DFT (r2SCAN) run on amorphous InGaZnO₄ cooled from the melt at 3 K/ps, O atom (bonded to 2 In and 2 Zn; 2.88 Å from the defect) at interstitial H (charge -1; as H on metal; nearest metals In at 1.9 Å, Zn at 1.9 Å, Zn at 2.5 Å, In at 3.2 Å and In at 3.3 Å) (remark: not checked against measurements; a learned potential made the glass; usually not the lowest form at this charge; includes a lasting rearrangement of the glass; without the cell's charged background, about 0.2 eV higher per unit of positive charge; with the core hole its sign may differ) finished: initial-state O 1s core-level binding energy shift relative to the O average in the defect-free film = 0.06 eV, initial-state oxygen 1s core-electron binding energy minus that of the same atom without the defect = 0.12 eV
r²SCAN+rVV10 run on hydroxylated (101) face of α-cristobalite SiO₂ with 4.9 OH nm⁻² present as single silanols, band of the O-H stretch of hydrogen-bonded OH bonded to Si (the higher in wavenumber of 2 such; one mode per cell) at the reacting site after the step O-SiH3* + H2O → O-SiH2(OH)* + H2 (earlier: SiH3(NiPr2) binds at O-H and loses NiPr2 as HNiPr2), cell area 1.6 nm² (remark: the product may have lower forms) finished: bond length averaged over the stretching bonds = 0.973 Å, axial component of the bond's Cartesian interatomic force constant = 44.2 eV/Å², hydrogen-to-oxygen distance in the hydrogen bond = 1.94 Å